Simulation summary

r2SCAN+rVV10 run on C4H6N2O7SSr in P-1 finished: bulk over shear modulus = 2.57, longitudinal sound speed = 4.47 km/s, transverse sound speed = 2.26 km/s, mean sound speed = 2.53 km/s, Debye temperature = 341 K, minimum lattice thermal conductivity = 1.0 W/(m K)
r2SCAN run on CoRh2 in P4/nmm finished: plasma frequency = 6.47 eV, rms Fermi velocity = 4.32 ×10⁵ m/s, resistivity times mean free path = 5.74 ×10⁻¹⁶ Ω m², lowest plasma frequency = 4.89 eV, highest plasma frequency = 7.13 eV, resistivity times mean free path along best axis = 4.70 ×10⁻¹⁶ Ω m²
HSE06 run on MoP2O7 in Pa-3 finished: calculated band gap = 1.71 eV
r2SCAN run on Ba8Ag5Au in I-4 finished: states at the Fermi level = 0.99 per eV per atom
r2SCAN run on Ca2YAu in P4mm finished: net moment = 0.10 μB per atom
r2SCAN+rVV10 run on SrHgSnS4 in Ama2 finished: energy above hull = 18 meV/atom, cohesive energy = 3.64 eV/atom, density = 4.92 g/cm³, formation energy with spin-orbit coupling = -1.008 eV/atom [experiment: SrHgSnS4 (orthorhombic): density 4.966 g/cm³ (calculated from X-ray cell)]
r2SCAN run on La5Sn in C2/m finished: reflectance (450 nm) = 61 %, reflectance (550 nm) = 66 %, reflectance (633 nm) = 66 %, reflectance (650 nm) = 66 %
r2SCAN run on NiRhGa2 in P4/mmm finished: nearest neighbours (Ni–Ga) = 2.58 Å, nearest neighbours (Rh–Ga) = 2.58 Å
r2SCAN+rVV10 run on Li3BaSb2 in C2/m finished: mean electron mass = 0.49 electron masses
HSE06 run on NdEr3S6 in P21/m (remark: 4f levels left out) finished: calculated band gap = 1.80 eV
r2SCAN run on Hf4BiSbP2 in P-6m2 finished: states at the Fermi level per eV per atom of its element (Hf 5d) = 0.38, states at the Fermi level per eV per atom of its element (Bi 6s) = 0.007, states at the Fermi level per eV per atom of its element (Bi 6p) = 0.039, states at the Fermi level per eV per atom of its element (Sb 5s) = 0.006, states at the Fermi level per eV per atom of its element (Sb 5p) = 0.035, states at the Fermi level per eV per atom of its element (P 3p) = 0.020
r2SCAN+U run on Mn11Ta4O21 in P-3c1 finished: energy of formation = -2.50 eV per atom